DFT results

formula	theory	nearest-neighbour bond length d(Si–O) [angstrom]	nearest-neighbour bond length d(Ga–O) [angstrom]	nearest-neighbour bond length d(Nb–O) [angstrom]	nearest-neighbour bond length d(Ca–O) [angstrom]
CNGS (calcium niobium gallium silicate)	r2SCAN	1.60	1.83	1.98	2.35